Computed values

When CuInPt2 in P4/mmm is calculated with phonons alone in r²SCAN, at 300 K, the electronic mean free path ℓ at room temperature calculated with r²SCAN is 21.8 nm.
When GaP4Rb2Zn3 in C222 is calculated with phonons alone in r²SCAN, at 300 K, the electronic mean free path ℓ at room temperature calculated with r²SCAN is 6.7 nm.
When CuSbSr in P-6m2 is calculated with phonons alone in r²SCAN, at 300 K, the electronic mean free path ℓ at room temperature calculated with r²SCAN is 12.1 nm.
When AlZn in P4/nmm is calculated with phonons alone in r²SCAN, at 300 K, the electronic mean free path ℓ at room temperature calculated with r²SCAN is 18.9 nm.
When AlBeCo2 in Fm-3m is calculated with phonons alone in r²SCAN, at 300 K, the electronic mean free path ℓ at room temperature calculated with r²SCAN is 27.5 nm.
We ran phonons alone in r²SCAN, at 300 K on ThGaAl in P-6m2 and found that its electronic mean free path ℓ at room temperature calculated with r²SCAN is 20.9 nm.
We ran phonons alone in r²SCAN, at 300 K on AsSiZr in P4/nmm and found that its electronic mean free path ℓ at room temperature calculated with r²SCAN is 8.7 nm.
When Ca3LiN in Pm-3m is calculated with phonons alone in r²SCAN, at 300 K, the electronic mean free path ℓ at room temperature calculated with r²SCAN is 9.2 nm.
When Be2Ni3Si3 in R3m is calculated with phonons alone in r²SCAN, at 300 K, the electronic mean free path ℓ at room temperature calculated with r²SCAN is 13.4 nm.
When NbReSi in P-62m is calculated with phonons alone in r²SCAN, at 300 K, the electronic mean free path ℓ at room temperature calculated with r²SCAN is 1.9 nm.
When FLi2Pd in R-3m is calculated with phonons alone in r²SCAN, at 300 K, the electronic mean free path ℓ at room temperature calculated with r²SCAN is 37.1 nm.
We ran phonons alone in r²SCAN, at 300 K on MgSnZn in F-43m and found that its electronic mean free path ℓ at room temperature calculated with r²SCAN is 17.4 nm.
We ran phonons alone in r²SCAN, at 300 K on Cu4LiPd in Cmmm and found that its electronic mean free path ℓ at room temperature calculated with r²SCAN is 31.9 nm.
We ran phonons alone in r²SCAN, at 300 K on Pd3Zr in Pm-3m and found that its electronic mean free path ℓ at room temperature calculated with r²SCAN is 43.6 nm.
We ran phonons alone in r²SCAN, at 300 K on RuSb in Pnma and found that its electronic mean free path ℓ at room temperature calculated with r²SCAN is 2.6 nm.
When MgOs2Ta in Fm-3m is calculated with phonons alone in r²SCAN, at 300 K, the electronic mean free path ℓ at room temperature calculated with r²SCAN is 6.2 nm.
When Al3LaNi2 in P6/mmm is calculated with phonons alone in r²SCAN, at 300 K, the electronic mean free path ℓ at room temperature calculated with r²SCAN is 5.4 nm.
When CuGe3Sr in I4mm is calculated with phonons alone in r²SCAN, at 300 K, the electronic mean free path ℓ at room temperature calculated with r²SCAN is 12.6 nm.
When As2Cu2Li2Y in R-3m is calculated with phonons alone in r²SCAN, at 300 K, the electronic mean free path ℓ at room temperature calculated with r²SCAN is 6.0 nm.
When ZrNi2Ga5 in I4/mmm is calculated with phonons alone in r²SCAN, at 300 K, the electronic mean free path ℓ at room temperature calculated with r²SCAN is 8.4 nm.
We ran phonons alone in r²SCAN, at 300 K on delta′-niobium mononitride and found that its electronic mean free path ℓ at room temperature calculated with r²SCAN is 15.6 nm.
We ran phonons alone in r²SCAN, at 300 K on AsIrLa in I41md and found that its electronic mean free path ℓ at room temperature calculated with r²SCAN is 2.1 nm.
When RbY3S4 in R-3m is calculated with phonons alone in r²SCAN, at 300 K, the electronic mean free path ℓ at room temperature calculated with r²SCAN is 3.3 nm.
We ran phonons alone in r²SCAN, at 300 K on Heusler Cu2TiIn in Fm-3m and found that its electronic mean free path ℓ at room temperature calculated with r²SCAN is 6.9 nm.